1. Au4Se4BrCl3 (P1): DFT (LDA) (remark: doubtful: it includes the strain energy of another functional's geometry) energy of mixing from AuSeCl and AuSeBr in the P-1 structure 0.972 meV/atom